the gas-phase reaction Rh(EtCp)(CO)2 → Rh(CO)2 + EtCp was studied in PBE0-D3(BJ), where its min. d(Rh-C) to the dissociating ligand, reactant structure equals 2.225 Å, its largest Rh-C separation between the centre and the leaving ligand in the reactant equals 2.285 Å, its Σ(Wiberg-Mayer bond orders) to the leaving ligand equals 0.95, its atoms-in-molecules (AIM) charge on the leaving ligand in the reactant equals -0.17 e and its vertical electronic dissociation energy (unrelaxed fragments) equals 411 kJ/mol.